HSE06 gives rhombohedral tricalcium aluminate (No. 148) a calculated Eg^dir of 4.99 eV, a crystal density of 2.97 g/cm^3 and an energy relative to competing phases of 69 meV/atom. In experiments on Ca3Al2O6 (cubic, Pa-3), the density is 3.06 g/cm³.
HSE06 gives tetragonal AgIn₂SbTe₂ (No. 119) a calculated Eg^dir of 0.45 eV and a calculated E_gap with SO coupling of 0.22 eV.
HSE06 predicts that orthorhombic bismuth metasilicate (No. 36) has a calculated Eg^dir of 4.02 eV.
HSE06 predicts that rhombohedral Ca₃MgTe₄ (No. 166) has a calculated Eg^dir of 3.24 eV and a calculated E_gap with SO coupling of 2.09 eV.
HSE06 gives scheelite-type lead molybdate a calculated Eg^dir of 3.89 eV.
HSE06+D3 gives monoclinic BaSn₃S₄ (No. 6) a calculated Eg^dir of 1.16 eV, a calculated E_gap with SO coupling of 1.08 eV, a crystal density of 5.16 g/cm^3 and an energy relative to competing phases of 42 meV/atom.
HSE06 gives rhombohedral KYTe₂ (No. 166) a calculated Eg^dir of 3.02 eV.
HSE06 gives Bi3AsSe3 (R3m) a calculated Eg^dir of 0.10 eV and a calculated E_gap with SO coupling of 0.18 eV.